Calculations on cubic LiBa₂Cd [Fm-3m, #225] with anisotropic Eliashberg theory in PBEsol yield a superconducting temperature by anisotropic Eliashberg theory of 0.7 K. Calculations on monoclinic CaSb₂ [P2₁/m, #11] with r²SCAN+rVV10 yield a share of sunlight that a flat surface absorbs of 46 %, a plasmonic quality −ε1/ε2 at 633 nm of 0.00, a reflectance at 633 nm of 57 %, a transmittance of daylight through a film 10 nm thick of 20 % and a contrast of the reflectance between polarisations at 633 nm of 9 points. Calculations on monoclinic CaMn₂AsP [P2₁/m, #11] with r²SCAN+rVV10 yield a density-of-states mass of the electrons of 1.19 mₑ, an electron mass in the lightest direction of 0.90 mₑ, an electron mass in the heaviest direction of 1.76 mₑ, an electrons' distance to the next band at their edge of 0.15 eV, a density-of-states mass of the holes of 0.72 mₑ and a hole mass in the lightest direction of 0.34 mₑ. With HSE06, we obtain for tetragonal Ta₂O₃F₄ [P4/m, #83] an energy of formation of -3.22 eV per atom.